Calculated properties

Q: What does B3LYP-D4/C-PCM with 12 explicit outer waters give for the aqueous [MoO(H<sub>2</sub>PO<sub>4</sub>)(OH)<sub>2</sub>(H<sub>2</sub>O)<sub>2</sub>] complex (octahedral, doublet, ligand bound by 1 phosphoryl O, protonated at phosphoryl O ×2; ligand, in any protonation state: phosphate)?
A: The d<sub>av</sub>(Mo–O_phosphoryl) is 2.056 Å, the d<sub>avg</sub>(Mo=O) is 1.680 Å, the average Mo–O distance to the hydroxo ligands is 1.966 Å, the average Mo–O<sub>w</sub> bond distance is 2.275 Å, the number of solute–H···OH₂ hydrogen bonds to the outer waters is 6 and the hydrogen-bond number N<sub>HB</sub> (donor: outer waters, acceptor: solute) is 6.